## BaPdN (space group P42/mmc)
r2SCAN meta-GGA results
unscreened plasma frequency: 3.80 eV
vF,rms: 5.33 ×10⁵ m/s
electrical resistivity times electron MFP: 18.3 ×10⁻¹⁶ Ω m²
lowest free-carrier plasma energy: 0.92 eV
largest intraband plasma frequency: 4.61 eV
ρλ along the most favorable axis: 12.4 ×10⁻¹⁶ Ω m²

## K5MnH8 (space group Cmmm)
r2SCAN shifted to the HSE06 gap results
refractive index for 589 nm light polarised parallel to the a-axis: 1.57
real part of the refractive index for E ∥ b at 589 nm: 1.58
c-axis refractive index at 589 nm: 1.58